Calculated properties

DFT (r2SCAN) run on FrHPo (space group Amm2) finished: calculated energy gap = 0.00 eV
N12 run on V₅Ru₆Si (space group Cmmm), (010) slab, 6.3 Å film finished: calculated energy gap = 0.00 eV
DFT (r2SCAN) run on Y2Ni2Sn (space group P4/mbm) finished: calculated energy gap = 0.00 eV
hybrid DFT (HSE06) run on HfAuAg, (110)-oriented slab, about 8 Å thick, with Cd for the outermost Ag finished: calculated energy gap = 0.00 eV
DFT-PBEsol run on Ga₂BP₃ (space group Cm), (010) slab, 10.9 Å film finished: calculated energy gap = 0.16 eV
hybrid DFT (HSE06) run on Mg₂Rh (space group P6̄2m), (101̄0) slab, 19.4 Å film finished: calculated energy gap = 0.00 eV
r2SCAN+D3(BJ) run on RbAg₂Cl₃ (space group Immm), (010) slab, 8.2 Å film finished: calculated energy gap = 2.69 eV
DFT (LDA) run on K₂PtAs₂ (space group Cmcm), (100) slab, 6.3 Å film finished: calculated energy gap = 0.67 eV
hybrid DFT (HSE06) run on ScSbTe (space group Pnma) finished: calculated energy gap = 0.33 eV
hybrid DFT (HSE06) run on KCuCl2, (11-20) film, about 10 Å thick (on the ordered crystal's own axes), with Na for the outermost K finished: calculated energy gap = 4.76 eV
MS-PBEl run on Hf3AlN (space group Cmcm) finished: calculated energy gap = 0.00 eV
hybrid DFT (HSE06) run on BaSrH2Br4 (space group Pm) finished: calculated energy gap = 5.83 eV
PBEsol+DMFT run on V2CrB6 (space group P6/mmm), (10-10) surface, 13.3 Å film finished: calculated energy gap = 0.00 eV
HSE06+D3 run on ScBiTe₃ (space group R3m), isolated sheet, 1 layer finished: calculated energy gap = 1.84 eV
BEEF-vdW run on LaCo2Ga5 (space group Immm), (010) surface, 6.8 Å film finished: calculated energy gap = 0.00 eV
hybrid DFT (HSE06) run on Fr2AsOF5 (space group I4mm), (100) surface, 12.7 Å film finished: calculated energy gap = 5.05 eV
vdW-DF-cx run on NiCu (space group C2/m), (001) slab, 4.2 Å film finished: calculated energy gap = 0.00 eV
HISS run on Ta₂TiSiC₄ (space group P3m1), (112̄0) slab, 6.5 Å film finished: calculated energy gap = 0.00 eV
HSE06+D3 run on In2Te5 (space group C2/m), sheet, 3 layers finished: calculated energy gap = 1.45 eV
hybrid DFT (HSE06) run on Ge₆SnSe₈ (space group R3̄), isolated sheet, 2 layers finished: calculated energy gap = 1.21 eV
DFT (r2SCAN) run on η-Mn₃N₂, (101) slab, 10.9 Å film (remark: not the ground state) finished: calculated energy gap = 0.00 eV
DFT (r2SCAN) run on YB₂C (space group Pbam), (010) slab, 3.4 Å film finished: calculated energy gap = 0.00 eV
hybrid DFT (HSE06) run on RhCo₂Pt (space group I4̄m2), (100) slab, 3.7 Å film finished: calculated energy gap = 0.00 eV
hybrid DFT (HSE06) run on Fe₂Pd₆Ag, (001)-oriented slab, about 8 Å thick (on the ordered crystal's own axes), with Ni for the outermost Fe finished: calculated energy gap = 0.00 eV
hybrid DFT (HSE06) run on Hf2Mn3Ge (space group P63/mmc) finished: calculated energy gap = 0.00 eV
vdW-DF-cx run on ScHfN (space group P3m1), (112̄0) slab, 8.0 Å film finished: calculated energy gap = 0.00 eV
hybrid DFT (HSE06) run on Pt₆Cu₅Sb (space group Immm) finished: calculated energy gap = 0.00 eV
r2SCAN+D3(BJ) run on Nb₂CSSe (space group P3m1) finished: calculated energy gap = 0.00 eV
vdW-DF-cx run on CaPtAl₄ (space group Cmcm), (110) slab, 4.0 Å film finished: calculated energy gap = 0.00 eV
DFT (r2SCAN) run on AgF (space group P63/mmc), (10-10) surface, 7.9 Å film (remark: doubtful: the gap is so narrow that the bands may be crossed or inverted) finished: calculated energy gap = 0.12 eV; vs experimental value: bulk AgF (Fm-3m): band gap 2.8 eV
HISS run on corundum-type V₂O₃, (112̄0) slab, 4.8 Å film (remark: doubtful) finished: calculated energy gap = 1.45 eV; vs experimental value: bulk V2O3 (phase not stated): band gap 0.6 eV (approximate, insulating phase below about 150 K)
BEEF-vdW run on PtNi3Al4 (space group I4/mmm), (100) surface, 4.1 Å film finished: calculated energy gap = 0.00 eV